Computed values

Q: What does r²SCAN give for orthorhombic Ti3Nb3Al2 [Pmmm]?
A: The enthalpy of formation is -0.3 eV per atom.

Q: What does r²SCAN give for Ti2MoIn [P4/mmm]?
A: The enthalpy of formation is -0.3 eV per atom.

Task: estimate the r²SCAN result for hexagonal Cu6AuGe [P-6m2].
Answer: enthalpy of formation 0.0 eV per atom

Q: What does r2SCAN+rVV10 give for orthorhombic Y3AuSe2 [Immm]?
A: The enthalpy of formation is -1.7 eV per atom.

Task: estimate the r2SCAN+rVV10 result for monoclinic CeOBr2 [P21/m].
Answer: enthalpy of formation -2.5 eV per atom

Q: What does r2SCAN+rVV10 give for orthorhombic Fr2ZnS2 [Ibam]?
A: The enthalpy of formation is -1.2 eV per atom.

Task: estimate the r²SCAN result for monoclinic Ag2PdF8 [C2/m].
Answer: enthalpy of formation -1.4 eV per atom

Q: What does r2SCAN+rVV10 give for Y3Se2 [R-3m]?
A: The enthalpy of formation is -1.6 eV per atom.

Q: What does r²SCAN give for hexagonal CaY2Au6 [P6/mmm]?
A: The enthalpy of formation is -0.8 eV per atom.

Task: estimate the r²SCAN result for orthorhombic Nb2CoRh5 [Amm2].
Answer: enthalpy of formation -0.5 eV per atom

Task: estimate the r²SCAN result for orthorhombic Ag3ZnGa2 [Pmmn].
Answer: enthalpy of formation 0.0 eV per atom

Task: estimate the r2SCAN+rVV10 result for Cs2PrSmS4 [P2/m].
Answer: enthalpy of formation -2.1 eV per atom

Q: What does r²SCAN give for trigonal V3Mn8Ga [P3m1]?
A: The enthalpy of formation is 0.1 eV per atom.

Task: estimate the r2SCAN+U result for monoclinic Ra2Ni(OH)6 [P21/c].
Answer: enthalpy of formation -1.7 eV per atom

Q: What does r2SCAN+rVV10 give for Y5As4Te [C2/m]?
A: The enthalpy of formation is -1.8 eV per atom.

Q: What does r²SCAN give for tetragonal Ba4Hg3In [I4/mmm]?
A: The enthalpy of formation is -0.6 eV per atom.